Compound  Symmetry  System  Functional  Computed Eg [eV]  experiment
Bi1 N1 O4  Ibca, orthorhombic  -  DFT-HSE06  3.99  -
Ge2 Pb1 Rb4 Sn1  I-4, tetragonal  -  DFT-HSE06  1.29  -
HfTi8Si15O48  P1  -  r²SCANh  4.68  -
Ag4 N2 O2 S1  Pc, monoclinic  spin polarisation off  r²SCANh  1.68  -
CuInTe2  I-42d  -  HSE06+D3  1.21  band gap = 0.96 eV (approximate)
Ba1 Pd1 S2  Cmcm, orthorhombic  -  DFT-HSE06  1.32  -
Ag2 Al1 Ga1 Se4  I-4, tetragonal  -  HSEsol  1.79  -
Mo1 N4 Ti4  I4/m, tetragonal  -  DFT-HSE06  0.00  -
ThBi2  Pnma  -  r²SCAN+rVV10  0.00  -
Li2Te  Pnma  -  DD-r²SCANH with spin-orbit coupling  3.57  -
Cl1 P1 Zn2  I-42d, tetragonal  -  evGW0  3.49  -
As7 Cs6 Rb1 S15 Si1  P-1, triclinic  -  DFT-HSE06  2.33  -
Bi2SiO4(SO4)  I-4  -  DD-RSH-CAM with spin-orbit coupling  4.45  -
Ga3 Na1 Te5  P2_13, cubic  -  DFT-HSE06  1.71  -
NaSc7Hf2N10  R3m  -  DFT (LDA)  0.00  -
B2 O6 Sr3  R-3c, rhombohedral  -  DFT-r2SCAN  5.19  -
K12Hg2BiTe5  R-3m  -  DFT-HSE06  1.04  -
fresnoite-type Ba2TiGe2O8  P4bm, tetragonal  -  DD-r²SCANH with spin-orbit coupling  7.10  -
Ga1 S1 Y2  Cmcm, orthorhombic  -  r²SCAN+rVV10  0.00  -
Ge1 S1  Pnma, orthorhombic  -  DFT-HSE06  0.37  Ge1 S1 (orthorhombic, Pnma): band gap = 1.8 eV
Be2 Cs2 Te4 Zn1  Ibam, orthorhombic  -  DFT-HSE06  2.73  -
Bi2 S4 Zn1  Fd-3m, cubic  -  DFT-HSE06  0.96  -
Al2 Fe1 Te4  I-4, tetragonal  -  DFT-HSE06  2.13  -
Cl3 Ga1  R-3, rhombohedral  -  TASK  5.14  -